Simulation summary

formula, symmetry, system, theory, remark, result
rhombohedral B4C, -, "nitrogen-on-carbon substitution (N(C)), Wyckoff 6c, x = 0, y = 0, z = 0.11", HSE06, -, E(+/0) - E_VBM 1.49 eV; donor ionization energy (+/0) 1.04 eV
orthorhombic CsNaO3Ti, #63, sodium on the titanium site (Na(Ti)), r2SCAN with HSE06 band edges, further charges may be stable, acceptor ionization energy (0/-) 1.79 eV; E_CBM - E(0/-) 3.37 eV; E(-/2-) - E_VBM 2.27 eV; E_CBM - E(-/2-) 2.89 eV; E(2-/3-) - E_VBM 3.53 eV; E_CBM - E(2-/3-) 1.64 eV
monoclinic BiCs5Mo4O16, #15, molybdenum on the bismuth site (Mo(Bi)), r2SCAN with HSE06 band edges, -, E(3+/2+) - E_VBM 1.14 eV; E_CBM - E(3+/2+) 3.73 eV; E(2+/+) - E_VBM 1.91 eV; E_CBM - E(2+/+) 2.96 eV; E(+/0) - E_VBM 2.73 eV; donor ionization energy (+/0) 2.14 eV
monoclinic Al7BN8, #8, "tin-on-aluminum substitution (Sn(Al)), 4b site (0.34, 0.24, 0.17)", HSE06, -, E(+/0) - E_VBM 3.82 eV; donor ionization energy (+/0) 1.23 eV; acceptor ionization energy (0/-) 3.90 eV; E_CBM - E(0/-) 1.16 eV
orthorhombic Cd2GeP4, #62, "phosphorus vacancy (V(P)), Wyckoff 4c, x = 0.1, y = 0.25, z = 0.96", r2SCAN with HSE06 band edges, -, E(+/0) - E_VBM 0.59 eV; donor ionization energy (+/0) 0.68 eV; acceptor ionization energy (0/-) 0.67 eV; E_CBM - E(0/-) 0.59 eV; E(-/2-) - E_VBM 1.02 eV; E_CBM - E(-/2-) 0.24 eV
orthorhombic N5Si3Y, #19, vanadium-on-yttrium substitution, HSE06, -, E(-/2-) - E_VBM 4.82 eV; E_CBM - E(-/2-) 0.32 eV
tetradymite-type Bi2SeTe2, -, tellurium on the bismuth site (Te(Bi)), r2SCAN+rVV10 with HSE06 band edges, -, E(+/0) - E_VBM 0.70 eV; donor ionization energy (+/0) 0.00 eV
orthorhombic FO3ScTe, #52, "nitrogen-on-oxygen substitution (N(O)), 8e site (0.05, 0.16, 0.35)", HSE06, -, E(+/0) - E_VBM 1.26 eV; donor ionization energy (+/0) 3.34 eV; acceptor ionization energy (0/-) 1.47 eV; E_CBM - E(0/-) 3.13 eV
Ti2RhIrAs2, Pm, "Ir vacancy, site 1b at 0.69 0.5 0.56", HSE06, further charges may be stable, E(+/0) - E_VBM 0.98 eV; donor ionization energy (+/0) 0.74 eV; acceptor ionization energy (0/-) 1.01 eV; E_CBM - E(0/-) 0.72 eV
monoclinic As3NSn2Zn2, #5, nitrogen vacancy (V(N)), HSE06, further charges may be stable, E(+/0) - E_VBM 0.28 eV; donor ionization energy (+/0) 0.00 eV
Hf3GeO8, I-42m, "Nb on Hf's site, site 4d at 0 0.5 0.25", DD-RSH-CAM, -, E(+/0) - E_VBM 4.25 eV; donor ionization energy (+/0) 3.26 eV; acceptor ionization energy (0/-) 4.93 eV; E_CBM - E(0/-) 2.58 eV
La4Bi2S9, Pnma, "Mg on La's site, site 4c at 0.32 0.25 0.27", r2SCAN+rVV10 with HSE06 band edges, -, E(+/-) - E_VBM 0.36 eV; E_CBM - E(+/-) 1.34 eV